Q: What does LAK on r2SCAN geometries give for a Ga atom (bonded to 4 O at 1.83 to 1.88 Å) in amorphous InGaZnO4 of low density (5.53 g/cm³) (defect-free, quenched sample 5) (remark: such values missed their lab check; a learned potential made the glass)?
A: The C_Q (e²qQ/h) of ⁷¹Ga is 13.5 MHz.

Q: What does HSE06 on r2SCAN geometries give for a Ga atom (bonded to 4 O at 1.83 to 1.87 Å) in amorphous InGaZnO_x (In/Ga/Zn molar ratio 1/3/2) (undefected host, quenched structure no. 4) (remark: such values missed their lab check; a learned potential made the glass)?
A: The C_Q (e²qQ/h) of ⁷¹Ga is -13.0 MHz.

Task: estimate the LAK on r2SCAN geometries result for a Ga atom (bonded to 4 O and 2 H; to 5 O without the defect; 1.65 Å from the defect) at an O vacancy holding two H (charge 0; as two H on metals; the missing O was bonded to 3 Ga; nearest metals Ga at 1.7 Å, Ga at 1.9 Å, Ga at 2.1 Å, Ga at 2.9 Å and Ga at 3.2 Å) in amorphous Ga₂O₃ (a-Ga₂O₃) (remark: such values missed their lab check; a learned potential made the glass).
Answer: C_Q (e²qQ/h) of ⁷¹Ga 17.2 MHz